Calculated properties

Formula, Space group, Case, Theory, Remark, Height of the highest saddle point above the substitutional configuration of the diffusing atom [eV]
Ta, P42/mnm, Ir migration by the interstitial mechanism, PBEsol on r2SCAN geometries, the same calculation in r2SCAN missed its lab check, 4.52
W, Pm-3n, Ni migration by the interstitial mechanism, optB86b-vdW on r2SCAN geometries, the same calculation in r2SCAN missed its lab check, 4.68